DFT results

[r2SCAN] LaSeBr [Pnma, #62]: computed energy gap = 1.88 eV
[SevenNet-0 (machine-learned potential)] ScHfPt₄Si₂ (scandium hafnium platinum silicide) [Amm2, #38]: modulus of rigidity (Hill average) = 33.77 GPa, VRH-averaged elastic modulus E = 95.65 GPa, νH = 0.416, longitudinal sound speed in the polycrystalline material = 4.155 km s⁻¹, aggregate shear-wave velocity VS = 1.576 km s⁻¹, elastic Debye temperature θD = 210.4 K
[r2SCAN+rVV10] Ag₂CoSnS₄ (silver cobalt tin sulfide) [I-4, #82], -1% biaxial strain parallel to (001): total magnetic moment per atom = 0.00 μ_B/atom
[r2SCAN+rVV10] NaLi₂CrO₄ (sodium lithium chromium oxide) [I-42m, #121] (remark: doubtful: the gap is so narrow that the bands may be crossed or inverted): computed energy gap = 0.02 eV
[MACE-MPA-0 (machine-learned potential)] Li-Sc-Ni compound LiSc₂Ni [P4/mmm, #123]: modulus of rigidity (Hill average) = 16.01 GPa, VRH-averaged elastic modulus E = 41.28 GPa, elastic tensor component C11 = 103.1 GPa, elastic tensor component C12 = 36.00 GPa, elastic tensor component C13 = 35.46 GPa, elastic tensor component C33 = 23.04 GPa
[rSCAN] Bi₂AgS₃Cl [P2₁/m, #11], -2% biaxial strain parallel to (001): hole effective mass (harmonic mean over directions) = 0.501 m_e
[PBEsol] WAs₂ (tungsten arsenide) [C2/m, #12]: cell volume per atom = 16.0 A^3/atom
[TASK] B7N3As2Sb2 [R3m]: electronic DOS in a window of about ±0.4 eV centered on the Fermi energy = 0.079 states/eV per atom
[PBEsol] Hf-Pt-Ag compound Hf₄Pt₃Ag [Pm, #6]: bulk modulus = 174 GPa
[PBEsol] Sn₆Si₃C [I-4m2, #119] (remark: doubtful): electronic DOS in a window of about ±0.2 eV centered on the Fermi energy = 0.185 states/eV per atom
[HSE06+D3] C5H3IN2O2 [P1], at 4 GPa: unit-cell edge length a = 3.756 angstrom, lattice constant b = 6.002 angstrom, c lattice constant = 6.635 angstrom, volumetric mass density = 2.955 g/cm^3, mean nearest-neighbor separation = 1.251 angstrom, d_avg (I site to first-shell neighbours) = 2.060 angstrom
[PBEsol] Co-Ni compound Co₅Ni₄ [I4/mmm, #139]: unit-cell edge length a = 7.333 angstrom, c lattice constant = 3.465 angstrom, volumetric mass density = 9.436 g/cm^3, mean nearest-neighbor separation = 2.433 angstrom, smallest first-neighbour distance of nickel = 2.432 angstrom, distance from nickel to the furthest atom in its first coordination sphere = 2.469 angstrom